[PBE0-D3(BJ)/SMD//B3LYP-D4] cleavage of the Si–O bond in Si(CH3)(OH)2-OH, a molecular model of low-k organosilicate glass, by aqueous HF, 3 additional explicit water molecules, 1 M etchant, associative mechanism (remark: this method missed its lab check): Gibbs energy of activation at 25 °C taken as the largest increase from the reactants or any preceding minimum = 74.7 kJ mol⁻¹, log10 of the Eyring rate constant per bond (s⁻¹) at 25 °C and 1 M etchant = -0.3
[DLPNO-CCSD(T)/CBS//B3LYP-D4 plus ωB97M-V/SMD solvation] the aqueous cleavage of the Si-N bond of Si(OH)2-NH in the ring Si(OH)2NH(SiH2NH) (a cluster model of silicon nitride) by HF2⁻, 3 further explicit waters, etchant at 1 mol/L, an alternative to the lowest path found, direct path with no adduct (remark: this method missed its lab check; ωB97M-V's Si-N barriers are far below those from measured etch rates): Gibbs energy of activation at 25 °C taken as the largest increase from the reactants or any preceding minimum = 54.9 kJ mol⁻¹
[ωB97M-V/C-PCM//B3LYP-D4] aqueous oxidation of the Si-B bond of Si(OH)3-BH3⁻ (a cluster model of boron-doped silicon) by peracetic acid, one-step oxidation pathway at c_etchant = 1 M, model with 3 additional explicit H₂O (remark: this method missed its lab check): Gibbs energy of activation at 25 °C taken as the largest increase from the reactants or any preceding minimum = 104.3 kJ mol⁻¹, log10 of the Eyring rate constant per bond (s⁻¹) at 25 °C and 1 M etchant = -5.5
[ωB97M-V/SMD//B3LYP-D4] oxidation of the Si-Si bond in the silicon cluster model Si(SiH3)F2-SiH3 by Br2 in aqueous solution, one-step oxidation pathway at c_etchant = 1 M, model with 3 additional explicit H₂O (remark: this method missed its lab check): Gibbs energy of activation at 25 °C taken as the largest increase from the reactants or any preceding minimum = 76.9 kJ mol⁻¹, log10 of the Eyring rate constant per bond (s⁻¹) at 25 °C and 1 M etchant = -0.7, log_10 of the per-bond second-order Eyring rate constant (M⁻¹ s⁻¹) at 25 °C in the dilute limit = -0.7
[r2SCAN-D4/SMD//B3LYP-D4] acidic hydrolysis of the SiC or SiCO cluster model Si(OH)3-CH2SiH3 at its Si–C bond by H3O⁺ in the aqueous phase, 1 M etchant, 2 more waters treated explicitly, direct channel with no intermediate adduct, distinct from the lowest-lying path found (remark: this method missed its lab check; probably too high, as the hydronium must stay beside the bond): Gibbs energy of activation at 25 °C taken as the largest increase from the reactants or any preceding minimum = 135.8 kJ mol⁻¹
[r2SCAN-D4/SMD//B3LYP-D4] SiGe oxide etching by OH⁻(aq) (cluster Ge(OH)3-OSi(OH)3, Ge-O bond broken), 3 additional explicit water molecules, 1 M etchant, associative mechanism (remark: this method missed its lab check): Gibbs energy of activation at 25 °C taken as the largest increase from the reactants or any preceding minimum = 27.8 kJ mol⁻¹, log10 of the Eyring rate constant per bond (s⁻¹) at 25 °C and 1 M etchant = 7.9
[r2SCAN-D4/SMD//B3LYP-D4] Ge-O bond rupture in the SiGe-oxide model cluster Ge(OH)3-OSiH3 by the Cl⁻ anion in aqueous media, 3 additional explicit water molecules, 1 M etchant, associative mechanism (remark: this method missed its lab check): Gibbs energy of activation at 25 °C taken as the largest increase from the reactants or any preceding minimum = 67.3 kJ mol⁻¹, log10 of the Eyring rate constant per bond (s⁻¹) at 25 °C and 1 M etchant = 1.0
[ωB97M-V/SMD//B3LYP-D4] Si(NH2)2F-NHSiH3 + H3O⁺ acid hydrolysis reaction in water (Si–N cleavage, silicon nitride cluster model), 2 added explicit waters, c(etchant) = 1 mol/L, associative path instead of the lowest path located (remark: this method missed its lab check; rough, as a constrained structure stands in for a saddle; ωB97M-V's Si-N barriers are far below those from measured etch rates): Gibbs energy of activation at 25 °C taken as the largest increase from the reactants or any preceding minimum = 65.1 kJ mol⁻¹
[ωB97M-V/SMD//B3LYP-D4] aqueous cleavage of the Si-O bond of Si(OH)3-OGe(OH)3 (a cluster model of SiGe's oxide) by water (helped by H3PO4), 3 additional explicit water molecules, 1 M etchant, associative mechanism (remark: this method missed its lab check): Gibbs energy of activation at 25 °C taken as the largest increase from the reactants or any preceding minimum = 74.9 kJ mol⁻¹, log10 of the Eyring rate constant per bond (s⁻¹) at 25 °C and 1 M etchant = -0.3, log_10 of the per-bond second-order Eyring rate constant (M⁻¹ s⁻¹) at 25 °C in the dilute limit = -0.3
[ωB97M-V/SMD//B3LYP-D4] aqueous cleavage of the Si-H bond of Si(OSiH3)3-H (a cluster model of silicon's native oxide) by water (helped by F⁻), 3 additional explicit water molecules, 1 M etchant, associative mechanism (remark: this method missed its lab check): Gibbs energy of activation at 25 °C taken as the largest increase from the reactants or any preceding minimum = 92.2 kJ mol⁻¹, log10 of the Eyring rate constant per bond (s⁻¹) at 25 °C and 1 M etchant = -3.4, log_10 of the per-bond second-order Eyring rate constant (M⁻¹ s⁻¹) at 25 °C in the dilute limit = -3.4
[ωB97M-V/SMD//B3LYP-D4] Si–N bond cleavage in SiH3-NHSiH3 (a cluster model of H-rich nitride or polysilazane) by HF2⁻ in aqueous solution, 3 additional explicit water molecules, 1 M etchant, associative mechanism (remark: this method missed its lab check; ωB97M-V's Si-N barriers are far below those from measured etch rates): Gibbs energy of activation at 25 °C taken as the largest increase from the reactants or any preceding minimum = 44.7 kJ mol⁻¹, log10 of the Eyring rate constant per bond (s⁻¹) at 25 °C and 1 M etchant = 5.0, log_10 of the per-bond second-order Eyring rate constant (M⁻¹ s⁻¹) at 25 °C in the dilute limit = 5.0
[ωB97M-V/C-PCM//B3LYP-D4] the aqueous cleavage of the Ga-O bond of Ga(OH)2(H2O)-OGa(OH)2(H2O) (a cluster model of Ga2O3) by HF2⁻, 3 further explicit waters, etchant at 1 mol/L, a path on which the metal first binds the new group (remark: this method missed its lab check; rough, as its top isn't a saddle; the metal has fewer neighbors than in many solids, so may react far more easily than its film; the metal may hold too few waters; ωB97M-V's barriers on metals are below measured ones; forms with a further bridge, which can be much lower, were left out): Gibbs energy of activation at 25 °C taken as the largest increase from the reactants or any preceding minimum = 24.5 kJ mol⁻¹, log10 of the Eyring rate constant per bond (s⁻¹) at 25 °C and 1 M etchant = 8.5
[PBE0-D3(BJ)/SMD//B3LYP-D4] the aqueous cleavage of the Ti-O bond of Ti(OH)2F-OTi(OH)3 (a cluster model of TiO2) by HF, 3 further explicit waters, etchant at 1 mol/L, a path on which the metal first binds the new group (remark: this method missed its lab check; the metal has fewer neighbors than in many solids, so may react far more easily than its film; the metal may hold too few waters; ωB97M-V's barriers on metals are below measured ones; forms with a further bridge, which can be much lower, were left out): Gibbs energy of activation at 25 °C taken as the largest increase from the reactants or any preceding minimum = 44.4 kJ mol⁻¹, log10 of the Eyring rate constant per bond (s⁻¹) at 25 °C and 1 M etchant = 5.0
[r2SCAN-D4/SMD//B3LYP-D4] the aqueous cleavage of the Si-Si bond of Si(OH)3-SiH3 (a cluster model of silicon) by HF, 6 further explicit waters, etchant at 1 mol/L, an alternative to the lowest path found, associative path (remark: this method missed its lab check): Gibbs energy of activation at 25 °C taken as the largest increase from the reactants or any preceding minimum = 69.0 kJ mol⁻¹
[PBE0-D3(BJ)/SMD//B3LYP-D4] the aqueous oxidation of the Ge-Si bond of GeH2(SiH3)-SiH3 (a cluster model of SiGe) by peracetic acid, 3 further explicit waters, etchant at 1 mol/L, one-step oxidation (remark: this method missed its lab check; ωB97M-V's barriers for Ge and SiGe are far above those from measured etch rates): Gibbs energy of activation at 25 °C taken as the largest increase from the reactants or any preceding minimum = 98.6 kJ mol⁻¹, log10 of the Eyring rate constant per bond (s⁻¹) at 25 °C and 1 M etchant = -4.5
[LC-ωPBE-D3(BJ)/SMD//B3LYP-D4] aqueous cleavage of the Si-H bond of Si(OSiH3)3-H (a cluster model of silicon's native oxide) by F⁻ with NH4⁺, microsolvated by 3 additional H2O, c(preassociated etchant) = 1 mol/L, associative path (remark: this method missed its lab check; B3LYP-D4 and ωB97M-V disagree, so the saddle may be misplaced): Gibbs energy of activation at 25 °C taken as the largest increase from the reactants or any preceding minimum = 81.7 kJ mol⁻¹, log10 of the per-bond transition state theory rate in s⁻¹ at 25 °C with 1 M preformed etchant complex = -1.5
[r2SCAN-D4/SMD//B3LYP-D4] hydrolytic Si–N scission mediated by aqueous H3PO4 in a Si(NHSiH3)3-NH2 cluster representing silicon nitride, 3 added explicit waters, c(etchant) = 1 mol/L, associative path instead of the lowest path located (remark: this method missed its lab check; ωB97M-V's Si-N barriers are far below those from measured etch rates): Gibbs energy of activation at 25 °C taken as the largest increase from the reactants or any preceding minimum = 58.2 kJ mol⁻¹
[LC-ωPBE-D3(BJ)/SMD//B3LYP-D4] aqueous cleavage of the Si-O bond of Si(CH3)3-OSi(OH)3 (a cluster model of a silylated oxide or low-k film) by HF, 3 additional explicit water molecules, 1 M etchant, associative mechanism (remark: this method missed its lab check): Gibbs energy of activation at 25 °C taken as the largest increase from the reactants or any preceding minimum = 119.9 kJ mol⁻¹, log10 of the Eyring rate constant per bond (s⁻¹) at 25 °C and 1 M etchant = -8.2
[ωB97M-V/C-PCM//B3LYP-D4] hydrolysis of the Ge–N bond by liquid water in the Ge(OH)3-NHGe(OH)3 cluster model of an oxidized germanium nitride surface, microsolvated by 3 additional waters, in pure water, associative channel, not the lowest located (remark: this method missed its lab check): Gibbs energy of activation at 25 °C taken as the largest increase from the reactants or any preceding minimum = 66.2 kJ mol⁻¹
[PBE0-D3(BJ)/SMD//B3LYP-D4] P-O bond-breaking step in PSG wet etching by aqueous HF2⁻ (cluster model PO(OH)2-OPO(OH)2), 3 additional explicit water molecules, 1 M etchant, associative mechanism (remark: this method missed its lab check): Gibbs energy of activation at 25 °C taken as the largest increase from the reactants or any preceding minimum = 94.5 kJ mol⁻¹, log10 of the Eyring rate constant per bond (s⁻¹) at 25 °C and 1 M etchant = -3.8
[LC-ωPBE-D3(BJ)/SMD//B3LYP-D4] wet-etch step in which aqueous OH⁻ breaks the Ge-Si bond of the SiGe cluster model Ge(SiH3)F2-SiH3, 3 additional explicit water molecules, 1 M etchant, associative mechanism (remark: this method missed its lab check; ωB97M-V's barriers for Ge and SiGe are far above those from measured etch rates): Gibbs energy of activation at 25 °C taken as the largest increase from the reactants or any preceding minimum = 125.4 kJ mol⁻¹, log10 of the Eyring rate constant per bond (s⁻¹) at 25 °C and 1 M etchant = -9.2
[ωB97M-V/SMD//B3LYP-D4] the aqueous cleavage of the Si-O bond of Si(OSiH3)(CH3)2-OSiH3 (a cluster model of a low-k organosilicate) by HF2⁻, 3 further explicit waters, etchant at 1 mol/L, associative path (remark: this method missed its lab check): Gibbs energy of activation at 25 °C taken as the largest increase from the reactants or any preceding minimum = 79.5 kJ mol⁻¹, log10 of the Eyring rate constant per bond (s⁻¹) at 25 °C and 1 M etchant = -1.1, log_10 of the per-bond second-order Eyring rate constant (M⁻¹ s⁻¹) at 25 °C in the dilute limit = -1.1
[ωB97M-V/SMD//B3LYP-D4] reaction in which two HF molecules split the Si–C bond of Si(OSiH3)3–CH3 (a cluster model of a low-dielectric-constant organosilicate) in water, microsolvated by 3 additional H2O, c(preassociated etchant) = 1 mol/L, associative path (remark: this method missed its lab check): Gibbs energy of activation at 25 °C taken as the largest increase from the reactants or any preceding minimum = 177.0 kJ mol⁻¹, log10 of the per-bond transition state theory rate in s⁻¹ at 25 °C with 1 M preformed etchant complex = -18.2
[PBE0-D3(BJ)/SMD//B3LYP-D4] aqueous oxidation of the Si-Si bond of SiH2(OH)-Si(SiH3)2GeH3 (a cluster model of SiGe) by peracetic acid, etchant conc. 1 M, 3 added explicit waters, alternate to the lowest path located, single-step oxidation mechanism (remark: this method missed its lab check): Gibbs energy of activation at 25 °C taken as the largest increase from the reactants or any preceding minimum = 81.8 kJ mol⁻¹